Simulation summary

Task: estimate the r2SCAN result for Nb3MoNi2Cu2 [P4mm].
Answer: a 4.525 Å, c-axis lattice parameter 5.635 Å, density 8.912 g/cm^3, mean NN distance 2.578 Å and Ni–neighbour distance averaged over the 14 closest atoms 2.804 Å